| Formula | Case | Theory | Number of surviving N vacancies | Number of surviving Si vacancies | Final N_int + N_off-site + N_antisite | Number of same-species replacements | Final PKA displacement [Å] |
|---|---|---|---|---|---|---|---|
| Si₃N₄ | lattice N atom given an initial recoil energy, β-Si₃N₄, PKA on a threefold axis and bonded to 3 Si, 182-atom supercell, 0 K, recoil direction ~3° from [1̄010], 50° from the direction to a bonded neighbor, impact parameter 1.3 Å with the Si atom 1.1 Å ahead, single trajectory, recoil energy 20.6 eV | r2SCAN molecular dynamics | 1 | 0.00 | 2 | 0.00 | 1.6 |